First-principles data

[HSE06 on r2SCAN geometries] amorphous In-Ga-Zn oxide (In:Ga:Zn = 5:1:6), O atom (of a hydroxyl; neighbours Zn at 1.94 Å (which has 4 O), In at 2.14 Å (5 O); H at 0.976 Å; 0.98 Å from the defect) at interstitial H (charge -1; as a hydroxyl; nearest metals Zn at 2.3 Å, In at 2.5 Å, Ga at 2.8 Å, In at 3.0 Å and Zn at 3.2 Å) (remark: such values missed their lab check; a learned potential made the glass; it may ionize in a larger cell; metals trap two of the electrons, and in HSE06 such forms are almost never as stable as charge +1; includes a lasting rearrangement of the glass): electric quadrupole coupling constant C_Q of the O-17 nucleus = 7.03 MHz, EFG asymmetry parameter η = 0.62
[LAK on r2SCAN geometries] amorphous In-Ga mixed oxide with a molar In-to-Ga ratio of 1:2, O atom (bonded to 3 Ga; 2.86 Å from the defect) at an O vacancy holding one H (charge +1; as H on metal; the missing O was bonded to 2 In and 1 Ga; nearest metals Ga at 1.7 Å, In at 2.1 Å, In at 2.3 Å, Ga at 3.4 Å and Ga at 3.5 Å) (remark: such values missed their lab check; a learned potential made the glass): electric quadrupole coupling constant C_Q of the O-17 nucleus = 5.73 MHz
[r2SCAN meta-GGA] amorphous 4:1:1 indium-gallium-zinc oxide, O atom (bonded to 2 In, 1 Ga and 1 Zn at 1.89 to 2.35 Å), quenched structure 5, no defects (remark: such values missed their lab check; a learned potential made the glass): electric quadrupole coupling constant C_Q of the O-17 nucleus = -1.30 MHz, EFG asymmetry parameter η = 0.69
[LAK on r2SCAN geometries] amorphous 10:1:1 indium-gallium-zinc oxide, O atom (bonded to 4 In; 3.64 Å from the defect) at interstitial H (charge -1; as a hydroxyl; nearest metals In at 2.4 Å, In at 2.7 Å, In at 2.8 Å, Ga at 2.9 Å and In at 3.4 Å) (remark: such values missed their lab check; a learned potential made the glass; the structure isn't a minimum in HSE06; it may ionize in a larger cell; metals trap two of the electrons, and in HSE06 such forms are almost never as stable as charge +1; includes a lasting rearrangement of the glass): electric quadrupole coupling constant C_Q of the O-17 nucleus = -3.31 MHz